First-principles data

- orthorhombic FeNi4 (Immm): SOGGA electronic density of states near the Fermi level (within about 0.2 eV) 1.176 states/eV per atom, electron spin polarization in an energy window around EF -72.02 %, largest atomic spin magnetic moment 2.629 Bohr magnetons
- tetragonal La4Ga2N (I4/mmm): rVV10 electronic density of states near the Fermi level (within about 0.2 eV) 0.787 states/eV per atom
- tetragonal Y2TiRh3 (P4/mmm), same cell size and shape as Sc2TiRh3: HISS electronic density of states near the Fermi level (within about 0.2 eV) 0.485 states/eV per atom
- orthorhombic BAl2P3 (Immm): rev-vdW-DF2 electronic density of states near the Fermi level (within about 0.2 eV) 0.359 states/eV per atom
- TaNb2W3 (Amm2): WC electronic density of states near the Fermi level (within about 0.2 eV) 0.671 states/eV per atom
- orthorhombic Sc4CS3 (Cmmm): LDA (VWN) electronic density of states near the Fermi level (within about 0.2 eV) 0.337 states/eV per atom
- tetragonal Si5C3Ge2 (I-4m2), under biaxial strain of -1.6% in the (001) plane: r²SCAN-L electronic density of states near the Fermi level (within about 0.2 eV) 0.167 states/eV per atom, average in-plane stress (tensile positive) -2.660 GPa
- orthorhombic Ti2MoSi6 (C222), same cell size and shape as W2MoSi6: mBEEF electronic density of states near the Fermi level (within about 0.2 eV) 0.288 states/eV per atom
- SrLaAg2Si2 (P-3m1): LDA electronic density of states near the Fermi level (within about 0.2 eV) 0.530 states/eV per atom
- trigonal NaMgAgF6 (P312), same cell size and shape as NaMgCuF6: TASK (remark: doubtful: a missing or small moment may come from starting with too little spin, or none) electronic density of states near the Fermi level (within about 0.2 eV) 1.164 states/eV per atom
- tetragonal LaZr2Ir2 (I4/mmm), at 3 gigapascals: optB88-vdW electronic density of states near the Fermi level (within about 0.2 eV) 0.742 states/eV per atom
- GePb5C2 (Pmm2): LDA (remark: doubtful) electronic density of states near the Fermi level (within about 0.2 eV) 0.321 states/eV per atom